Computed values

Si4C3Ge (P-43m)
functional: PET-OMAD-S (machine-learned potential)
V/N: 13 A^3/atom

V4Mo (R-3m), at 4 GPa
functional: HSE06
V/N: 13 A^3/atom